First-principles data

Calculations on cubic CdTe3 [Im-3m, no. 229] with r²SCAN yield a density of 6.80 g/cm³, an energy above competing phases of 107 meV/atom, a cohesive energy of 2.15 eV/atom and a states at Fermi level of 0.35 per eV per atom.